Calculated properties

monoclinic Pb3Br5Cl (#12) by r²SCAN+rVV10 => mean Bader charge (Pb) 1.25 e, mean Bader charge (Br) -0.61 e, mean Bader charge (Cl) -0.69 e
Sr2CaYS4 (P2/m) by DFT (r2SCAN) => mean Bader charge (Sr) 1.45 e, mean Bader charge (Ca) 1.48 e, mean Bader charge (Y) 1.90 e, mean Bader charge (S) -1.57 e
monoclinic Ca2MnAsO6 (#11) by r²SCAN+U => mean Bader charge (Ca) 1.61 e, mean Bader charge (Mn) 1.85 e, mean Bader charge (As) 2.84 e, mean Bader charge (O) -1.32 e
monoclinic magnesium rhodium silicide Mg2RhSi2 (#12) by DFT (r2SCAN) => mean Bader charge (Mg) 1.61 e, mean Bader charge (Rh) -1.75 e, mean Bader charge (Si) -0.73 e
SrBiF7 (P21/m) by DFT (r2SCAN) => mean Bader charge (Sr) 1.78 e, mean Bader charge (Bi) 3.04 e, mean Bader charge (F) -0.69 e
monoclinic potassium neptunium zirconium sulfide K3Np2ZrS6 (#12) by r²SCAN+rVV10 => mean Bader charge (K) 0.79 e, mean Bader charge (Np) 1.83 e, mean Bader charge (Zr) 2.01 e, mean Bader charge (S) -1.34 e
hexagonal yttrium chromium phosphide YCr6P4 (#187) by DFT (r2SCAN) => mean Bader charge (Y) 1.72 e, mean Bader charge (Cr) 0.73 e, mean Bader charge (P) -1.52 e
orthorhombic lithium magnesium nitride LiMgN (#62) by DFT (r2SCAN) => mean Bader charge (Li) 0.85 e, mean Bader charge (Mg) 1.65 e, mean Bader charge (N) -2.50 e
orthorhombic intermetallic Zr2Rh5Pt (#55) by DFT (r2SCAN) => mean Bader charge (Zr) 1.78 e, mean Bader charge (Rh) -0.53 e, mean Bader charge (Pt) -0.90 e
tetragonal magnesium nickel cobalt oxide Mg30NiCoO32 (#123) by r²SCAN+U => mean Bader charge (Mg) 1.74 e, mean Bader charge (Ni) 1.25 e, mean Bader charge (Co) 1.32 e, mean Bader charge (O) -1.72 e
tetragonal intermetallic HfTaIr2 (#123) by DFT (r2SCAN) => mean Bader charge (Hf) 1.65 e, mean Bader charge (Ta) 1.40 e, mean Bader charge (Ir) -1.53 e
orthorhombic intermetallic La2CoNi (#38) by DFT (r2SCAN) => mean Bader charge (La) 1.09 e, mean Bader charge (Co) -1.02 e, mean Bader charge (Ni) -1.17 e